As measured, V3O5 (P2/c) has a formation enthalpy of -1933 kJ/mol (298 K). According to r2SCAN+U, monoclinic V₃O₅ in P2/c, No. 13 has a formation energy of -2.52 eV per atom. At the r2SCAN+rVV10 level, CsBa4O4 in Cmcm shows a formation energy of -2.43 eV per atom. According to r2SCAN0, rhombohedral BaPd₇ClF₁₅ in R3, No. 146 has a formation energy of -1.90 eV per atom. According to r2SCAN+rVV10, LiTlBa2Te3 in Cmce has a formation energy of -1.47 eV per atom. According to DFT-HSE06, orthorhombic HgZn₂O₃ in Fdd2, No. 43 has a formation energy of -1.04 eV per atom. As measured, CuSO4 (Pnma) has a formation enthalpy of -771.4 kJ/mol (298 K). According to r2SCAN+U+rVV10, chalcocyanite (CuSO₄) has a formation energy of -1.32 eV per atom. According to r2SCAN+rVV10, trigonal La₅Ni₂PtGa₂Si₃BrF in P3m1, No. 156 has a formation energy of -1.30 eV per atom. At the r2SCAN+U level, Sr3Ca2V3O13 in P21/m shows a formation energy of -2.97 eV per atom. At the DFT-r2SCAN level, triclinic RbLi₅Mg₃V₄Si₁₆O₄₈ in P1̄, No. 2 shows a formation energy of -2.87 eV per atom. According to r2SCAN+rVV10, orthorhombic BaTiN₂ in Pbca, No. 61 has a formation energy of -1.56 eV per atom. At the DFT-HSE06 level, rhombohedral SmZnAsO in R3̄m, No. 166 shows a formation energy of -1.94 eV per atom. According to DFT-r2SCAN, CaAl2Te2S2 in R-3m has a formation energy of -1.29 eV per atom. At the DFT-r2SCAN level, orthorhombic MoAlSi in Pnma, No. 62 shows a formation energy of -0.29 eV per atom. At the DFT-r2SCAN level, tetragonal ScW₂Mo in P4/nmm, No. 129 shows a formation energy of 0.02 eV per atom. At the r2SCAN+rVV10 level, tetragonal Zr₁₅Ag₂Hg₂Sb in P4₂/m, No. 84 shows a formation energy of -0.21 eV per atom. In the lab, LiOH(H2O) (C2/m) shows a formation enthalpy of -188.77 kcal/mol (single crystal, 298 K). At the r2SCAN+D4 level, orthorhombic LiOH·H₂O in Ima2, No. 46 shows a formation energy of -1.36 eV per atom.